GaIn₇Se₈, isolated sheet / DFT-r2SCAN (remark: doubtful) / electron affinity: 4.22 eV
marrite (PbAgAsS₃), (001) facet, 7.3 Å film / HISS+SOC / electron affinity: 3.72 eV
(100)-oriented CuGdOSe surface (P4/nmm, tetragonal), 7.8 Å film / DFT-r2SCAN / electron affinity: 2.36 eV
PtHfSe₃Te (C2/m, monoclinic), isolated sheet, 1 layer / HSE06+D3(BJ) (remark: doubtful) / electron affinity: 4.65 eV
Sr2BiI, (11-20) film, about 10 Å thick (on the ordered crystal's own axes), with Sb for the outermost Bi / DFT-r2SCAN / electron affinity: 2.39 eV
(001)-oriented TiHf₂O₆ surface (P4₂/mnm, tetragonal), 14.0 Å film / HISS / electron affinity: 1.39 eV
MnC₂O₆ (R3̄, rhombohedral), isolated sheet, 4 layers / DFT (LDA) / electron affinity: 6.57 eV
NiBa₂F₆, film with its surfaces parallel to the (0001) planes, about 9 Å thick (on the ordered crystal's own axes), with Sr for the outermost Ba / DFT-r2SCAN / electron affinity: 1.56 eV
ilmenite-type ZnGeO3 (R-3), (10-11) surface, 16.5 Å film / DFT (LDA) / electron affinity: 5.26 eV
(010)-oriented Sn₂Pb₂MgSe₅ surface (Imm2, orthorhombic), 12.0 Å film / LAK / electron affinity: 3.15 eV
SnPdSe₄ (P2/m, monoclinic), isolated sheet, 1 layer / r²SCAN+rVV10 / electron affinity: 5.25 eV
Li4CaSb2 (R-3m), (11-20) surface, 9.3 Å film / TASK / electron affinity: 1.88 eV
(010)-oriented Ge₂Sb₂SeTe₄ surface (Cm, monoclinic), 5.9 Å film / r²SCAN+rVV10 / electron affinity: 3.81 eV
(112̄0)-oriented TlBaSb surface (P6₃mc, hexagonal), 9.7 Å film / DFT-r2SCAN / electron affinity: 2.53 eV
(100)-oriented MoFr₂OCl₅ surface (I4mm, tetragonal), 7.3 Å film / DFT-HSE06 / electron affinity: 3.86 eV
CdAg₂P₂S₆, isolated sheet / r²SCAN+D4 / electron affinity: 3.83 eV